DFT results

Within transition-state theory on optB88-vdW//r2SCAN+rVV10, the reaction O-H* + MoCl5 → O-MoCl4* + HCl on GaN(0001) with three OH and one H₂O per four surface Ga atoms (1.05 nm² surface unit cell, gas-phase pressure of 10 Pa) (remark: r2SCAN+rVV10 missed its lab check on sticking probabilities; a higher saddle may lie on the way; a lower, reacted state exists; other bonds change too; the polar slab has an unscreened field; the slab has a lower form) is found to have a lg(k_rev/s⁻¹), T = 250 °C of 6.4 and a log10 of the reaction probability per surface collision at 250 °C of -0.5.

Mo(CO)6 adsorbed on a full inhibitor layer of (dimethylamino)dimethyl(octyl)silane (bound by SiMe2(nOct)(NMe2) → SiC12H28N* + ½ H2; 1.1 per nm²) on clean TiN(100) (1.78 nm² periodic slab model) was studied in transition-state theory on r2SCAN+rVV10 (remark: not checked against measurements; with estimated vibrations), where its Arrhenius activation energy Ea,des for desorption of the intact molecule, T = 250 °C equals 1.20 eV, its log10(A_des / s⁻¹) for molecular desorption at 250 °C equals 18.9, its base-10 logarithm of the rate constant for desorption of the intact molecule in s⁻¹ at 150 °C equals 4.6, its base-10 logarithm of the rate constant for desorption of the intact molecule in s⁻¹ at 250 °C equals 7.3 and its base-10 logarithm of the rate constant for desorption of the intact molecule in s⁻¹ at 350 °C equals 9.2.

Within transition-state theory on r2SCAN+rVV10, the reaction HfCl4 → HfCl3* + Cl* at a full inhibitor layer of imidazole (bound by imidazole → C3H3N2* + ½ H2; 6.1 per nm²), less one molecule per cell, on bare W(110) slab (1.48 nm² surface unit cell, gas-phase pressure of 10 Pa) (remark: not checked against measurements; an unconfirmed saddle; the inhibitors move aside, over an unknown barrier; the product can fall back, so it assumes a further step that takes 1 s; with estimated vibrations) is found to have a log10 of the site-normalized net reaction rate in s⁻¹ at 150 °C, with competing channels neglected of 1.9, a log10 of the site-normalized net reaction rate in s⁻¹ at 250 °C, with competing channels neglected of 0.8 and a log10 of the site-normalized net reaction rate in s⁻¹ at 350 °C, with competing channels neglected of -1.4.

The reaction C2H3O2* + H2 → AcOH + H* at a full inhibitor layer of acetic acid (bound by AcOH → C2H3O2* + H*; 3.2 per nm²) on bare TiSi₂(001) in the C54 phase (1.57 nm² periodic slab model) was studied in optB88-vdW//r2SCAN+rVV10 (remark: r2SCAN+rVV10 missed its lab check on layers' densities and losses; other bonds change too; the saddle covers only part of the step; the slab has a lower form), where its activation barrier from the adsorbed state equals 0.96 eV, its transition-state energy relative to the separated reactants equals 0.83 eV and its max ΔE‡ from a minimum on the path equals 0.89 eV.

The reaction N-H* + Ru(EtCp)2 → N-Ru(EtCp)* + EtCpH (Ru(EtCp)2 = bis(ethylcyclopentadienyl)ruthenium) at a full inhibitor layer of (3-aminopropyl)triethoxysilane (bound by APTES → SiC9H22NO3* + H*; 1.7 per nm²), less one molecule per cell, on amorphous Si₃N₄ film surface with NH₂ and NH site densities of 4.3 and 4.3 nm⁻², respectively (1.16 nm² surface unit cell, gas-phase pressure of 10 Pa) was studied in transition-state theory on r2SCAN+rVV10 (remark: not checked against measurements; its edge-sharing tetrahedra may be unusually reactive; one patch of a glass that a learned potential made; the separated products may be too high; the slab has a lower form; with estimated vibrations), where its Ea,des of the gaseous product at 250 °C (Arrhenius) equals 0.95 eV, its log10 of the pre-exponential factor for product desorption in s⁻¹ at 250 °C equals 18.4 and its log10[k_des(product) (s⁻¹)] at 250 °C equals 9.3.

H2O adsorbed on a full inhibitor layer of octylphosphonic acid (bound by OctPO3H2 + OH* → PC8H18O3* + H2O; 4.1 per nm²) on amorphous SiO2 with 4.1 OH per nm² (1.45 nm² cell) was studied in transition-state theory on ωB97M-V//r2SCAN+rVV10 (remark: r2SCAN+rVV10 missed its lab check on layers' densities and losses; one patch of a glass that a learned potential made; the reference surface relaxed to a lower form; the slab has a lower form), where its Arrhenius activation energy Ea,des for desorption of the intact molecule, T = 250 °C equals 0.78 eV, its base-10 logarithm of the rate constant for desorption of the intact molecule in s⁻¹ at 150 °C equals 8.1, its base-10 logarithm of the rate constant for desorption of the intact molecule in s⁻¹ at 250 °C equals 9.9, its base-10 logarithm of the rate constant for desorption of the intact molecule in s⁻¹ at 350 °C equals 11.1 and its base-10 logarithm of the rate constant for desorption of the intact molecule in s⁻¹ at 450 °C equals 12.0.

Within transition-state theory on r2SCAN+rVV10, the reaction MoCl5 → MoCl4* + Cl* at a full inhibitor layer of aniline (bound by aniline → C6H6N* + ½ H2; 2.4 per nm²) on bare Ta(110) (1.23 nm² cell, gas at 10 Pa) (remark: not checked against measurements; a product has no bond to the surface, and might desorb; the adsorbed precursor is ionized, so this holds only at about one per cell; the product can fall back, so it assumes a further step that takes 1 s; with estimated vibrations) is found to have a log10 of the site-normalized net reaction rate in s⁻¹ at 250 °C, with competing channels neglected of 4.1, a log10 of the site-normalized net reaction rate in s⁻¹ at 400 °C, with competing channels neglected of 3.9 and a log10 of the site-normalized net reaction rate in s⁻¹ at 550 °C, with competing channels neglected of 0.9.

The reaction [C4H9S]* + HfCl4 → Cl* + [C4H9S]HfCl3* at a full inhibitor layer of butanethiol (bound by BuSH + OH* → C4H9S* + H2O; 5.5 per nm²) on (0001)-oriented wurtzite ZnO with a hydroxyl-terminated surface carrying 5.6 bridged OH groups/nm² (1.44 nm² periodic slab model) was studied in optB88-vdW//r2SCAN+rVV10 (remark: not checked against measurements; the polar slab has an unscreened field; the top may be a constrained point on the way into the layer; the top of the way in, as none of the reaction's own was located), where its transition-state energy relative to the separated reactants equals 1.97 eV.